With HISS, we obtain for CsMnBr3 (10-10) (P63/mmc, hexagonal) (film 13.1 angstroms in thickness) (remark: not the ground state) an electron affinity of 1.5 eV.
Calculations on neutral O in an interstitial position (O_i) in W2TiMoTe8 (P-6m2, hexagonal) (supercell size: 36 atoms, reference: pure elements) with PBEsol (remark: doubtful: it includes the strain energy of another functional's geometry) yield an E_f of -1.5 eV.
Calculations on In4AlN3P2 (11-20) (R3m, rhombohedral) (film 5.5 angstroms in thickness) with PET-OMat-S (machine-learned potential) yield an E_surf of 0.5 J m⁻².
With LDA, we obtain for a (110)-cut slab of RbK4F5 (approx. thickness: 11 Å, orientation: {321} (parent cubic basis), substitution: Tl for outermost K) a theoretical minimum direct energy gap of 4.744 eV.